compound & space group & method & result \\
\hline
ZnNiMnTe3 & P2_1/m & r2SCAN+rVV10 & magnetization M 0.57 μ_B/atom \\
Mg3Se2S & Immm & DFT-r2SCAN & hydrostatic pressure coefficient of the energy gap 27.5 meV/GPa; calculated volumetric deformation potential of the energy gap -1.92 eV; calculated hydrostatic deformation potential of the lowest direct gap (dE/d ln V) -2.16 eV; bulk modulus of elasticity 70.0 GPa \\